Relaxed structures from a DFT study of a Si dangling bond (backed by three O) near the interface of SiO2 on Si0.75Ge0.25(110) strained to Si

They can include metastable forms and reference structures, such as a clean host or a free molecule. Learned potentials proposed many of the starting structures, and made any amorphous part.

A reaction's end (Ge24H7O73SSi128, net moment 1 μB), relaxed in r2SCAN:
233
Lattice="10.8886 0 0 0 11.5491 0 -0.1192 0.8476 31.2664" pbc="T T T"
Si 1.496 4.087 0.578
Si 7.964 6.089 0.637
Si 1.488 7.894 0.644
Si 1.51 0.318 0.654
Si 7.946 2.164 0.674
Si 2.855 6.012 0.742
Si 2.744 9.88 0.722
Si 2.897 2.207 0.81
Si 6.692 4.138 0.849
Si 8.069 9.93 0.828
Si 6.636 0.22 0.855
Si 6.696 8.035 0.852
Si 0.001 0.294 2.514
Si 9.497 2.193 2.482
Si 0.004 4.115 2.464
Si 9.493 6.026 2.466
Ge 0.017 7.949 2.552
Si 9.535 9.918 2.634
Si 3.992 9.905 2.71
Si 5.354 0.244 2.787
Si 4.059 2.182 2.804
Ge 5.41 4.124 2.824
Si 4.029 6.043 2.755
Ge 5.39 7.995 2.807
Si 1.236 0.268 4.546
Si 8.164 2.184 4.485
Si 1.279 4.159 4.496
Si 8.203 6.044 4.505
Si 6.788 0.284 4.625
Si 2.66 6.043 4.633
Si 1.291 7.936 4.606
Ge 2.637 9.896 4.644
Ge 8.184 9.896 4.618
Ge 2.609 2.197 4.651
Si 6.867 4.125 4.672
Si 6.823 7.939 4.683
Si 10.852 0.239 6.517
Ge 9.471 2.167 6.498
Ge -0.02 4.149 6.504
Si 4.081 6.037 6.519
Si 9.495 6.085 6.472
Si -0.026 7.973 6.548
Si 5.454 0.249 6.566
Ge 4.077 2.206 6.597
Si 5.471 4.142 6.563
Si 5.43 7.965 6.577
Si 4.079 9.892 6.57
Si 9.515 9.884 6.592
Ge 8.121 6.058 8.43
Ge 1.345 0.264 8.478
Si 6.789 0.26 8.495
Si 2.702 2.217 8.538
Si 8.123 2.186 8.48
Si 1.333 4.101 8.484
Si 6.774 4.098 8.497
Ge 2.714 6.045 8.485
Si 1.337 7.996 8.475
Si 6.748 8.007 8.527
Si 2.737 9.872 8.505
Si 8.146 9.895 8.505
Si 9.491 2.182 10.397
Si -0.013 4.079 10.41
Si 4.078 6.085 10.441
Ge 9.549 6.061 10.406
Si 0.019 8.017 10.434
Si 9.518 9.898 10.415
Si -0.031 11.818 10.442
Ge 5.405 11.812 10.448
Si 4.012 2.197 10.468
Ge 5.413 4.12 10.461
Si 5.428 7.985 10.481
Si 4.035 9.861 10.468
Si 8.134 2.187 12.323
Si 1.318 4.101 12.35
Si 2.678 2.184 12.398
Si 6.784 4.092 12.413
Ge 2.675 6.063 12.358
Ge 8.135 6.052 12.389
Si 1.304 8.016 12.405
Si 6.743 7.99 12.433
Si 2.707 9.893 12.418
Ge 8.161 9.896 12.386
Si 1.347 11.802 12.362
Si 6.775 11.833 12.404
Si 4.059 2.17 14.309
Ge 9.524 2.213 14.254
Si 5.426 4.072 14.329
Si 0.007 4.151 14.292
Ge 4.104 6.066 14.328
Si 9.53 6.062 14.308
Si -0.031 7.981 14.347
Si 5.417 11.821 14.328
Si 5.424 8.037 14.39
Si 4.028 9.92 14.392
Si 9.485 9.867 14.374
Ge 0.02 11.776 14.356
Si 1.459 4.097 16.141
Ge 8.073 6.057 16.201
Si 2.778 2.166 16.267
Ge 8.194 2.189 16.268
Si 6.74 4.091 16.265
Si 2.729 6.033 16.262
Si 8.078 9.911 16.259
Si 1.355 11.847 16.346
Si 6.746 11.823 16.265
Ge 1.312 7.974 16.355
Si 6.692 8.024 16.385
Si 2.712 9.924 16.382
Si 0.178 4.191 18.041
Si 9.515 5.939 18.05
Si 4.108 2.185 18.22
Si 9.666 2.319 18.162
Si 5.44 4.112 18.23
Si 4.032 5.995 18.197
Si 10.67 7.972 18.24
Si 9.419 9.967 18.156
Si 5.438 11.794 18.218
Si 5.285 7.954 18.348
Si -0.03 11.811 18.266
Si 3.984 9.972 18.389
H 3.194 2.177 19.404
O 8.632 2.738 19.389
O 8.623 5.5 19.383
O 1.028 4.346 19.471
O 6.389 4.112 19.599
O 3.101 6.005 19.564
O 8.529 10.093 19.558
O 6.416 11.725 19.56
O 0.835 11.588 19.665
O 6.1 7.69 19.795
O 3.109 10.254 19.789
Si 7.97 4.118 19.918
Si 1.892 5.352 20.396
Si 7.432 10.852 20.446
Si 0.257 7.92 20.515
Si 1.75 10.632 20.594
O 0.997 6.55 21.014
O 1.038 9.251 21.046
H 9.823 7.944 21.177
Si 6.115 8.2 21.311
O 6.681 9.719 21.341
O 8.26 4.092 21.495
O 8.11 11.89 21.503
O 2.48 4.506 21.638
O 4.641 8.252 22.009
O 1.941 11.425 22
O 6.971 7.211 22.301
O 4.949 3.986 22.517
O 3.1 2.095 22.567
Si 3.348 3.69 22.68
Si 8.745 4.59 22.924
Si 7.72 0.842 22.972
O 6.595 1.997 23.026
O 9.196 6.15 23.005
Si 2.102 0.974 23.162
O 9.992 3.717 23.445
Si 6.085 3.443 23.538
Si 8.107 7.258 23.465
Si 4.457 8.342 23.608
O 8.439 8.859 23.632
O 0.722 1.659 23.687
O 9.023 1.294 23.798
O 7.385 4.365 23.814
O 7.051 11.177 23.797
O 3.231 9.294 24.016
Si 10.226 2.3 24.19
O 2.92 4.06 24.213
O 4.121 6.865 24.201
O 5.824 8.944 24.283
H 0.469 9.564 24.278
Si 7.251 9.697 24.365
O 2.761 11.799 24.472
O 5.326 3.302 24.981
O 7.8 6.855 25.025
O 0.871 9.982 25.043
Si 2.457 10.296 25.021
H 5.405 12.19 25.43
Si 3.864 3.801 25.504
Si 3.53 6.661 25.7
H 7.191 1.422 25.758
O 10.099 2.552 25.794
O 1.927 6.892 25.751
O 7.651 9.914 25.94
O 10.232 7.18 26.126
O 9.029 4.897 26.348
O 3.954 5.213 26.28
Si 8.765 6.496 26.286
S 6.118 1.08 26.491
O 3.281 2.651 26.459
O 3.014 10.142 26.545
O 4.237 7.785 26.598
Si 0.773 7.067 26.874
Si 9.47 3.472 26.975
Si 6.813 10.595 27.112
Si 4.008 9.168 27.372
O 5.418 9.951 27.389
O 8.059 7.088 27.611
O 8.146 2.797 27.656
O 1.402 1.345 27.778
O 1.072 8.365 27.782
Si 2.672 2.325 27.919
O 0.844 5.831 27.893
O 10.501 3.624 28.205
O 7.585 10.899 28.451
O 2.208 3.704 28.624
O 9.924 12.049 28.581
O 9.762 9.44 28.705
O 3.789 1.542 28.797
Si 0.817 4.517 28.813
O 7.442 4.976 28.906
O 3.744 8.789 28.914
Si 7.484 3.385 29.039
Si 7.402 6.575 28.999
Si 0.453 9.193 29.016
Si 0.608 12.149 28.97
O 5.951 2.895 29.1
O 5.872 7.117 29.074
O 1.187 10.638 29.085
Si 9.039 10.816 29.146
Si 4.808 2.11 29.932
Si 4.735 7.934 29.904
O 8.34 2.927 30.334
O 8.291 7.037 30.277
O 0.739 1.353 30.388
O 0.593 4.875 30.364
O 0.593 8.492 30.454
O 3.802 6.909 30.725
O 8.899 10.887 30.732
O 5.531 0.935 30.766
O 5.51 8.989 30.844
H 3.562 10.768 30.84
O 3.961 3.073 30.901
H 5.618 5.005 30.979

A reaction's end (Ge24H7O73SSi128, net moment 1 μB), relaxed in r2SCAN:
233
Lattice="10.8886 0 0 0 11.5491 0 -0.1192 0.8476 31.2664" pbc="T T T"
Si 1.525 0.321 0.642
Si 1.496 4.083 0.571
Si 7.968 6.087 0.635
Si 1.491 7.894 0.619
Si 7.949 2.149 0.653
Si 2.851 6.008 0.738
Si 2.75 9.877 0.709
Si 6.635 0.213 0.84
Si 2.911 2.21 0.8
Si 6.705 4.129 0.84
Si 6.7 8.031 0.843
Si 8.075 9.928 0.791
Si 0.011 0.292 2.509
Si 9.501 2.189 2.474
Si 0.01 4.112 2.468
Si 9.501 6.026 2.462
Ge 0.023 7.952 2.538
Si 9.536 9.918 2.615
Si 4.034 6.043 2.75
Si 3.995 9.903 2.705
Si 5.359 0.242 2.779
Si 4.064 2.182 2.804
Ge 5.419 4.123 2.813
Ge 5.396 7.994 2.803
Si 1.242 0.266 4.546
Si 8.164 2.186 4.475
Si 1.288 4.154 4.495
Si 8.208 6.044 4.494
Si 6.789 0.282 4.618
Si 2.665 6.043 4.624
Si 1.298 7.942 4.593
Ge 2.646 9.898 4.641
Ge 8.191 9.899 4.603
Ge 2.618 2.195 4.651
Si 6.867 4.127 4.663
Si 6.83 7.943 4.675
Si 10.855 0.242 6.513
Ge 9.47 2.165 6.486
Ge -0.019 4.146 6.497
Si 4.083 6.04 6.516
Si 9.502 6.085 6.465
Si -0.022 7.977 6.541
Si 5.459 0.253 6.558
Ge 4.08 2.204 6.595
Si 5.473 4.142 6.556
Si 5.437 7.968 6.573
Si 4.083 9.894 6.565
Si 9.516 9.886 6.58
Ge 8.126 6.06 8.422
Ge 1.349 0.265 8.473
Si 6.791 0.262 8.488
Si 2.705 2.218 8.534
Si 8.126 2.186 8.469
Si 1.337 4.104 8.48
Si 6.777 4.1 8.493
Ge 2.719 6.048 8.48
Si 1.34 7.993 8.471
Si 6.752 8.003 8.526
Si 2.74 9.871 8.503
Si 8.148 9.896 8.496
Si 9.491 2.185 10.392
Si -0.011 4.084 10.406
Si 4.079 6.083 10.432
Ge 9.545 6.06 10.397
Si 0.019 8.017 10.426
Si 9.516 9.898 10.411
Si -0.032 11.818 10.439
Ge 5.407 11.812 10.443
Si 4.014 2.2 10.468
Ge 5.419 4.123 10.46
Si 5.432 7.985 10.481
Si 4.037 9.861 10.471
Si 8.135 2.19 12.318
Si 1.32 4.101 12.348
Si 2.68 2.187 12.396
Si 6.787 4.093 12.412
Ge 2.678 6.064 12.351
Ge 8.138 6.053 12.383
Si 1.309 8.018 12.403
Si 6.748 7.993 12.437
Si 2.708 9.899 12.419
Ge 8.166 9.899 12.383
Si 1.345 11.805 12.362
Si 6.778 11.832 12.398
Si 4.06 2.172 14.303
Ge 9.52 2.216 14.25
Si 5.429 4.072 14.33
Si 0.008 4.151 14.291
Ge 4.106 6.067 14.324
Si 9.53 6.064 14.308
Si 5.42 11.824 14.318
Si -0.027 7.981 14.351
Si 5.43 8.035 14.397
Si 4.033 9.919 14.39
Si 9.489 9.867 14.372
Ge 0.019 11.783 14.353
Si 1.462 4.098 16.143
Ge 8.072 6.056 16.196
Si 2.786 2.17 16.263
Ge 8.195 2.191 16.265
Si 6.735 4.092 16.273
Si 2.733 6.034 16.252
Si 8.082 9.912 16.257
Si 6.75 11.825 16.252
Si 1.361 11.852 16.342
Ge 1.314 7.972 16.356
Si 6.693 8.025 16.396
Si 2.715 9.924 16.381
Si 0.182 4.193 18.048
Si 9.516 5.942 18.044
Si 4.115 2.184 18.222
Si 9.665 2.322 18.167
Si 5.439 4.117 18.249
Si 4.03 6.001 18.194
Si 10.669 7.972 18.237
Si 9.428 9.975 18.156
Si 5.451 11.797 18.215
Si -0.021 11.816 18.27
Si 5.285 7.954 18.374
Si 3.994 9.979 18.394
H 3.185 2.167 19.392
O 8.618 2.752 19.367
O 8.606 5.509 19.358
O 1.038 4.337 19.467
O 3.064 6.034 19.528
O 6.451 11.731 19.524
O 6.388 4.12 19.608
O 8.554 10.115 19.551
O 0.849 11.59 19.655
O 6.072 7.677 19.818
O 3.115 10.273 19.775
Si 7.971 4.13 19.931
Si 1.895 5.351 20.4
Si 0.257 7.918 20.521
Si 7.455 10.874 20.453
Si 1.761 10.64 20.605
O 0.98 6.537 21.005
O 1.06 9.242 21.01
H 9.817 7.956 21.161
Si 6.117 8.213 21.339
O 6.703 9.718 21.299
O 8.308 4.112 21.487
O 8.118 11.93 21.483
O 2.526 4.521 21.617
O 4.65 8.296 22.039
O 1.94 11.423 22.002
H 4.768 11.466 22.07
O 6.978 7.216 22.305
O 3.086 2.095 22.508
O 4.969 3.96 22.517
Si 3.37 3.678 22.671
Si 8.755 4.596 22.94
Si 7.736 0.838 22.988
O 6.618 1.998 23.017
O 9.194 6.16 23.015
Si 2.113 0.982 23.166
O 10.009 3.731 23.454
Si 8.098 7.26 23.492
Si 6.095 3.42 23.566
Si 4.477 8.373 23.65
O 0.742 1.684 23.674
O 8.453 8.839 23.676
O 7.107 11.124 23.728
O 9.059 1.298 23.769
O 7.391 4.363 23.804
O 3.251 9.324 24.064
Si 10.241 2.304 24.187
O 2.921 4.036 24.194
O 4.097 6.885 24.196
O 5.856 8.929 24.315
Si 7.282 9.71 24.429
O 2.784 11.848 24.479
H 0.55 9.329 24.752
O 5.332 3.345 25.001
O 7.781 6.826 25.041
O 0.939 10.122 25.125
Si 2.54 10.362 25.083
Si 3.858 3.797 25.501
Si 3.491 6.66 25.687
O 1.881 6.889 25.731
O 10.13 2.559 25.793
O 7.682 9.939 25.981
O 10.217 7.204 26.14
H 6.933 1.546 26.301
O 9.054 4.903 26.348
O 3.905 5.215 26.269
Si 8.758 6.494 26.293
S 5.797 0.834 26.36
O 3.231 2.687 26.469
O 4.177 7.756 26.617
O 3.173 10.205 26.582
Si 0.76 7.074 26.883
Si 9.481 3.469 26.964
Si 6.747 10.682 27.092
Si 4.09 9.147 27.403
O 5.583 9.688 27.526
O 8.158 2.806 27.644
O 8.06 7.067 27.629
O 1.391 1.366 27.79
O 1.071 8.386 27.771
Si 2.661 2.345 27.929
O 0.833 5.857 27.926
O 10.5 3.632 28.21
O 7.58 10.966 28.435
O 9.929 12.071 28.59
O 2.2 3.72 28.662
O 9.762 9.461 28.694
Si 0.806 4.527 28.82
O 3.738 1.566 28.852
O 3.72 8.749 28.936
Si 7.492 3.363 29.021
O 7.479 4.961 28.959
Si 7.41 6.56 29.011
Si 0.447 9.215 29
Si 0.604 12.159 28.973
O 5.951 2.912 29.116
O 5.873 7.066 29.12
O 1.192 10.652 29.106
Si 9.013 10.838 29.106
Si 4.811 2.116 29.924
Si 4.731 7.912 29.904
O 8.342 2.89 30.329
O 8.301 7.041 30.291
O 0.731 1.358 30.404
O 0.57 4.877 30.382
O 0.587 8.501 30.444
O 3.813 6.882 30.75
O 8.907 10.882 30.714
O 5.519 0.936 30.773
H 3.588 10.763 30.847
O 4.004 3.088 30.937
O 5.493 8.967 30.865
H 5.617 5.007 30.987

A reaction's end (Ge24H7O73SSi128, net moment 1 μB), relaxed in HSE06:
233
Lattice="10.8886 0 0 0 11.5491 0 -0.1192 0.8476 31.2664" pbc="T T T"
Si 1.496 4.077 0.591
Si 1.509 0.308 0.682
Si 7.938 2.162 0.7
Si 2.851 6.007 0.747
Si 7.955 6.08 0.654
Si 1.483 7.887 0.67
Si 2.895 2.197 0.83
Si 2.739 9.87 0.756
Si 8.052 9.926 0.843
Si 6.624 0.218 0.877
Si 6.682 4.131 0.872
Si 6.687 8.026 0.868
Si -0.008 0.287 2.533
Si 9.491 2.188 2.502
Si -0.002 4.108 2.477
Si 9.483 6.015 2.48
Ge 0.006 7.94 2.573
Si 9.527 9.912 2.643
Si 3.986 9.897 2.738
Si 5.346 0.236 2.808
Si 4.054 2.173 2.823
Ge 5.403 4.117 2.847
Si 4.019 6.034 2.764
Ge 5.381 7.984 2.825
Si 8.155 2.178 4.496
Si 1.274 4.153 4.502
Si 8.197 6.036 4.513
Si 1.227 0.257 4.559
Si 6.783 0.279 4.637
Si 2.652 6.035 4.641
Si 1.286 7.928 4.62
Ge 8.177 9.89 4.628
Ge 2.599 2.188 4.665
Si 6.864 4.12 4.688
Si 6.82 7.93 4.694
Ge 2.63 9.888 4.668
Si 10.846 0.233 6.526
Ge 9.467 2.162 6.503
Ge -0.025 4.146 6.51
Si 4.081 6.037 6.521
Si 9.492 6.083 6.474
Si 5.454 0.247 6.576
Ge 4.078 2.206 6.605
Si 5.47 4.142 6.572
Si 5.428 7.963 6.587
Si 10.857 7.969 6.558
Si 4.083 9.891 6.584
Si 9.513 9.88 6.599
Ge 8.116 6.06 8.428
Ge 1.348 0.266 8.479
Si 6.792 0.261 8.497
Si 2.701 2.221 8.542
Si 8.12 2.186 8.483
Si 1.335 4.103 8.483
Si 6.773 4.098 8.499
Ge 2.714 6.048 8.484
Si 1.339 7.999 8.476
Si 6.747 8.011 8.531
Si 2.739 9.871 8.513
Si 8.145 9.896 8.509
Si 9.495 2.188 10.39
Si -0.01 4.082 10.406
Si 4.084 6.092 10.435
Ge 9.557 6.067 10.396
Si 0.023 8.026 10.43
Si 9.524 9.904 10.409
Si -0.031 11.823 10.44
Ge 5.406 11.814 10.448
Si 4.015 2.202 10.467
Ge 5.415 4.124 10.46
Si 5.431 7.99 10.482
Si 4.04 9.861 10.469
Si 8.138 2.196 12.311
Si 1.324 4.107 12.339
Si 2.681 2.191 12.391
Si 6.791 4.099 12.404
Ge 2.679 6.071 12.351
Ge 8.141 6.06 12.378
Si 1.31 8.028 12.396
Si 6.748 7.998 12.427
Si 2.712 9.9 12.413
Ge 8.167 9.903 12.378
Si 1.354 11.808 12.351
Si 6.783 11.843 12.398
Ge 9.536 2.223 14.235
Si 4.068 2.18 14.292
Si 5.433 4.079 14.315
Si 0.017 4.163 14.28
Ge 4.116 6.077 14.317
Si 9.543 6.073 14.293
Si -0.024 7.991 14.336
Ge 0.027 11.784 14.341
Si 5.424 11.833 14.316
Si 5.432 8.05 14.383
Si 4.04 9.932 14.38
Si 9.493 9.874 14.365
Si 1.475 4.106 16.122
Si 2.792 2.176 16.246
Ge 8.206 2.197 16.247
Si 6.752 4.098 16.239
Ge 8.078 6.069 16.177
Si 8.082 9.919 16.245
Si 6.755 11.832 16.248
Si 2.741 6.042 16.25
Ge 1.32 7.982 16.339
Si 1.369 11.858 16.324
Si 6.695 8.036 16.376
Si 2.72 9.934 16.362
Si 0.19 4.203 18.019
Si 9.522 5.945 18.023
Si 9.682 2.33 18.137
Si 9.425 9.982 18.139
Si 4.126 2.192 18.193
Si 5.461 4.113 18.203
Si 4.048 5.991 18.183
Si 10.668 7.982 18.215
Si -0.019 11.823 18.239
Si 5.447 11.798 18.201
Si 5.284 7.959 18.341
Si 3.989 9.983 18.371
H 3.212 2.192 19.375
O 8.657 2.744 19.368
O 1.034 4.357 19.449
O 8.634 5.5 19.353
O 8.544 10.117 19.543
O 6.418 11.72 19.544
O 6.41 4.107 19.566
O 3.131 5.969 19.556
O 0.843 11.604 19.636
O 6.093 7.7 19.789
O 3.11 10.274 19.763
Si 7.987 4.12 19.891
Si 1.902 5.35 20.379
Si 7.437 10.857 20.431
Si 0.269 7.927 20.486
Si 1.751 10.647 20.566
O 1.026 6.567 20.975
O 1.043 9.263 21.004
H 9.844 7.937 21.161
Si 6.122 8.205 21.305
O 6.696 9.717 21.321
O 8.277 4.099 21.466
O 8.1 11.895 21.497
O 2.454 4.506 21.638
O 4.652 8.258 22.006
O 1.918 11.43 21.979
O 6.976 7.22 22.298
O 4.916 3.963 22.503
O 3.053 2.094 22.564
Si 3.317 3.684 22.678
Si 8.724 4.588 22.906
Si 7.7 0.835 22.965
O 6.578 1.991 23.013
O 9.183 6.144 22.998
Si 2.062 0.968 23.151
Si 6.059 3.434 23.518
O 9.953 3.706 23.451
Si 8.104 7.255 23.469
Si 4.46 8.345 23.602
O 8.438 8.854 23.635
O 0.68 1.646 23.676
O 8.989 1.286 23.81
O 7.348 4.372 23.769
O 7.03 11.165 23.779
O 3.248 9.313 24.001
Si 10.193 2.292 24.192
O 2.907 4.054 24.213
O 4.1 6.877 24.196
O 5.831 8.927 24.279
H 0.472 9.545 24.261
Si 7.248 9.694 24.357
O 2.716 11.794 24.461
O 5.311 3.291 24.966
O 7.815 6.85 25.031
O 0.874 9.94 25.035
Si 2.451 10.288 25.011
H 5.453 12.213 25.417
Si 3.857 3.799 25.498
Si 3.531 6.665 25.701
H 7.238 1.429 25.777
O 10.075 2.545 25.797
O 1.932 6.892 25.782
O 7.651 9.926 25.926
O 10.236 7.154 26.154
O 3.964 5.214 26.261
Si 8.764 6.484 26.299
O 9.011 4.885 26.357
S 6.151 1.092 26.487
O 3.276 2.661 26.467
O 3.016 10.127 26.53
O 4.252 7.784 26.593
Si 0.776 7.063 26.902
Si 9.467 3.469 26.985
Si 6.82 10.606 27.1
Si 4.022 9.169 27.36
O 5.419 9.973 27.363
O 8.056 7.07 27.625
O 8.157 2.796 27.69
O 1.414 1.341 27.812
O 1.058 8.363 27.807
Si 2.679 2.328 27.931
O 0.861 5.837 27.927
O 10.514 3.633 28.196
O 7.599 10.899 28.433
O 2.213 3.704 28.633
O 9.934 12.043 28.608
O 9.762 9.441 28.736
O 3.805 1.556 28.801
Si 0.824 4.514 28.826
O 7.437 4.97 28.929
O 3.77 8.793 28.903
Si 7.4 6.566 29.016
Si 0.45 9.192 29.042
Si 0.616 12.14 28.997
O 5.964 2.886 29.133
Si 7.492 3.383 29.069
O 5.873 7.109 29.089
O 1.19 10.63 29.105
Si 9.036 10.816 29.16
Si 4.736 7.932 29.908
Si 4.809 2.11 29.952
O 8.282 7.023 30.297
O 0.742 1.331 30.419
O 8.344 2.936 30.367
O 0.597 4.852 30.379
O 0.59 8.499 30.481
O 3.787 6.921 30.725
O 8.861 10.89 30.738
O 5.519 0.934 30.791
O 3.953 3.063 30.918
O 5.508 8.975 30.858
H 3.562 10.755 30.879
H 5.606 4.996 31.005

A reaction's end (Ge24H7O73SSi128, net moment 1 μB), relaxed in HSE06:
233
Lattice="10.8886 0 0 0 11.5491 0 -0.1192 0.8476 31.2664" pbc="T T T"
Si 1.499 4.085 0.577
Si 7.968 6.09 0.648
Si 1.492 7.899 0.644
Si 1.53 0.32 0.669
Si 7.949 2.157 0.681
Si 2.851 6.014 0.745
Si 2.752 9.878 0.74
Si 2.911 2.213 0.819
Si 8.064 9.934 0.805
Si 6.63 0.222 0.863
Si 6.705 4.135 0.861
Si 6.699 8.032 0.862
Si 0.009 0.296 2.526
Si 9.503 2.194 2.492
Si 0.01 4.117 2.474
Si 9.499 6.026 2.474
Ge 0.02 7.954 2.556
Si 9.536 9.924 2.621
Si 3.997 9.905 2.728
Si 5.356 0.245 2.799
Si 4.066 2.185 2.819
Ge 5.42 4.128 2.834
Si 4.031 6.043 2.758
Ge 5.394 7.994 2.821
Si 8.164 2.189 4.486
Si 1.286 4.159 4.499
Si 8.21 6.045 4.503
Si 1.239 0.267 4.558
Si 6.79 0.286 4.629
Si 2.665 6.045 4.632
Si 1.298 7.943 4.608
Ge 8.191 9.902 4.609
Ge 2.614 2.198 4.661
Si 6.872 4.131 4.679
Si 6.833 7.942 4.688
Ge 2.644 9.9 4.659
Si 10.854 0.241 6.521
Ge 9.47 2.165 6.493
Ge -0.018 4.148 6.501
Si 4.086 6.041 6.518
Si 9.503 6.089 6.469
Si -0.022 7.98 6.549
Si 5.461 0.254 6.566
Ge 4.082 2.206 6.6
Si 5.475 4.145 6.563
Si 5.438 7.969 6.581
Si 4.088 9.895 6.576
Si 9.517 9.887 6.586
Ge 8.126 6.062 8.422
Ge 1.352 0.264 8.476
Si 6.795 0.263 8.491
Si 2.706 2.22 8.537
Si 8.126 2.187 8.473
Si 1.34 4.104 8.482
Si 6.778 4.1 8.497
Ge 2.72 6.05 8.48
Si 1.342 7.996 8.473
Si 6.752 8.006 8.53
Si 2.744 9.87 8.508
Si 8.148 9.896 8.498
Si 9.493 2.185 10.39
Si -0.009 4.082 10.405
Si 4.082 6.087 10.431
Ge 9.55 6.062 10.392
Si 0.022 8.021 10.423
Si 9.518 9.899 10.408
Si -0.032 11.818 10.437
Ge 5.407 11.812 10.443
Si 4.014 2.2 10.467
Ge 5.419 4.123 10.459
Si 5.434 7.986 10.482
Si 4.039 9.858 10.473
Si 8.137 2.19 12.312
Si 1.322 4.099 12.342
Ge 2.677 6.066 12.347
Si 2.679 2.185 12.39
Si 6.79 4.092 12.407
Ge 8.141 6.053 12.377
Si 1.31 8.023 12.397
Si 6.75 7.993 12.434
Si 2.71 9.899 12.415
Ge 8.168 9.899 12.379
Si 1.348 11.803 12.353
Si 6.781 11.834 12.394
Ge 9.526 2.215 14.239
Si 4.063 2.17 14.289
Si 5.428 4.069 14.316
Si 0.013 4.152 14.283
Ge 4.11 6.068 14.317
Si 9.537 6.065 14.297
Si -0.023 7.981 14.342
Ge 0.023 11.779 14.343
Si 5.421 11.824 14.309
Si 5.432 8.038 14.391
Si 4.036 9.92 14.382
Si 9.49 9.863 14.367
Si 1.471 4.096 16.128
Si 2.794 2.168 16.247
Si 6.741 4.089 16.248
Si 2.737 6.033 16.246
Ge 8.07 6.058 16.176
Si 8.08 9.911 16.247
Si 6.75 11.822 16.24
Ge 8.197 2.188 16.251
Ge 1.317 7.971 16.345
Si 1.372 11.852 16.324
Si 6.69 8.026 16.389
Si 2.719 9.924 16.369
Si 0.189 4.195 18.029
Si 9.518 5.938 18.02
Si 9.675 2.325 18.146
Si 9.431 9.981 18.14
Si 4.127 2.181 18.198
Si 5.453 4.109 18.219
Si 4.04 5.988 18.183
Si 10.662 7.973 18.217
Si -0.015 11.819 18.242
Si 5.454 11.79 18.202
Si 5.28 7.949 18.369
Si 3.99 9.978 18.386
O 8.614 5.5 19.33
H 3.199 2.175 19.366
O 8.643 2.75 19.356
O 1.038 4.34 19.447
O 3.093 5.99 19.525
O 8.574 10.136 19.541
O 6.456 11.719 19.505
O 6.404 4.105 19.57
O 0.849 11.596 19.628
O 6.069 7.675 19.807
O 3.104 10.277 19.758
Si 7.982 4.124 19.907
Si 1.902 5.34 20.386
Si 7.461 10.874 20.439
Si 0.26 7.914 20.497
Si 1.747 10.644 20.581
O 1.004 6.546 20.971
O 1.046 9.247 20.98
H 9.827 7.936 21.148
Si 6.133 8.205 21.328
O 6.715 9.708 21.27
O 8.303 4.118 21.462
O 8.105 11.928 21.481
O 2.498 4.511 21.619
O 4.674 8.281 22.037
O 1.895 11.418 21.987
H 4.753 11.54 21.957
O 7.004 7.221 22.291
O 3.033 2.087 22.504
O 4.936 3.925 22.504
Si 3.338 3.664 22.67
Si 8.729 4.588 22.923
Si 7.714 0.82 22.988
O 6.611 1.99 23.014
O 9.19 6.142 23.012
Si 2.068 0.972 23.156
O 9.958 3.699 23.449
Si 8.111 7.254 23.491
Si 6.071 3.408 23.55
Si 4.496 8.363 23.645
O 0.694 1.659 23.671
O 8.471 8.834 23.671
O 7.076 11.097 23.701
O 9.031 1.259 23.789
O 7.351 4.371 23.766
O 3.303 9.356 24.041
Si 10.2 2.284 24.194
O 2.907 4.023 24.195
O 4.079 6.892 24.197
O 5.885 8.886 24.311
H 0.495 9.661 24.443
Si 7.291 9.696 24.417
O 2.725 11.823 24.462
O 5.317 3.332 24.986
O 7.8 6.824 25.039
Si 2.55 10.335 25.082
O 0.985 9.944 25.214
Si 3.851 3.791 25.497
Si 3.487 6.656 25.69
O 10.101 2.552 25.796
O 1.883 6.87 25.754
O 7.698 9.953 25.958
O 10.214 7.186 26.168
O 3.918 5.211 26.253
Si 8.758 6.486 26.303
S 5.829 0.852 26.361
O 9.033 4.893 26.354
H 6.934 1.604 26.468
O 3.228 2.688 26.474
O 4.177 7.748 26.62
O 3.188 10.197 26.574
Si 0.762 7.085 26.896
Si 9.477 3.471 26.974
Si 6.766 10.689 27.073
Si 4.111 9.145 27.393
O 5.604 9.685 27.481
O 8.05 7.054 27.636
O 8.166 2.811 27.681
O 1.405 1.364 27.824
O 1.071 8.381 27.802
Si 2.669 2.352 27.938
O 0.839 5.871 27.946
O 10.512 3.644 28.2
O 7.599 10.965 28.414
O 9.942 12.066 28.617
O 2.204 3.728 28.658
O 9.768 9.462 28.724
Si 0.814 4.536 28.821
O 3.756 1.59 28.858
O 3.757 8.769 28.932
O 7.481 4.965 28.989
Si 7.412 6.561 29.026
Si 0.451 9.214 29.025
Si 0.616 12.153 29
Si 7.503 3.372 29.056
O 5.879 7.067 29.14
O 1.199 10.648 29.128
Si 9.015 10.838 29.116
O 5.966 2.916 29.151
Si 4.814 2.128 29.945
Si 4.739 7.921 29.914
O 8.299 7.043 30.307
O 0.739 1.343 30.433
O 8.351 2.905 30.364
O 0.583 4.868 30.388
O 0.589 8.514 30.473
O 8.871 10.889 30.718
O 5.512 0.949 30.801
O 3.804 6.905 30.753
O 5.499 8.965 30.883
H 3.592 10.763 30.88
O 3.998 3.093 30.954
H 5.612 5.01 31.013
